Task: estimate the DFT-LDA result for tetragonal Ca2TiO4 (#139).
Answer: volume 12 Å³/atom

Q: What does HSE06 hybrid DFT give for NaLiGeTeO6 (R3) (+1% biaxial strain in the (0001) plane)?
A: The lattice constant a is 5.108 Å, the lattice constant c is 15.93 Å, the density is 4.514 g/cm³, the mean distance to the nearest neighbour is 1.948 Å, the shortest distance from Li to its first shell of neighbours is 1.952 Å and the longest distance from Li to its first shell of neighbours is 1.952 Å.

Task: estimate the r2SCAN meta-GGA result for rhombohedral BAl6As6Sb (#160).
Answer: formation energy -0.4 eV/atom

Q: What does LDA+U give for PuI3 (P63/m) (remark: doubtful)?
A: The calculated band gap is 0.0 eV.